A Ba-on-In substitution in ordered In0.25Al0.75As in P-43m, cubic (ordered alloy) was studied in DD-RSH-CAM, where its r_min(Ba–As), charge state q = +2 equals 3.02 Å, its Ba off-site displacement, q = +2 equals 0.90 Å, its r_min(Ba–As), charge state q = +1 equals 2.92 Å, its Ba off-site displacement, q = +1 equals 0.87 Å, its r_min(Ba–As), charge state q = 0 equals 2.92 Å and its Ba off-site displacement, q = 0 equals 0.73 Å. A Ba-on-Al substitution in ordered Ga0.875Al0.125As in F-43m, cubic (ordered alloy) was studied in r²SCAN, where its r_min(Ba–As), charge state q = +1 equals 2.88 Å, its Ba off-site displacement, q = +1 equals 1.11 Å, its r_min(Ba–As), charge state q = 0 equals 2.90 Å, its Ba off-site displacement, q = 0 equals 0.99 Å, its r_min(Ba–As), charge state q = -1 equals 2.93 Å and its Ba off-site displacement, q = -1 equals 0.97 Å.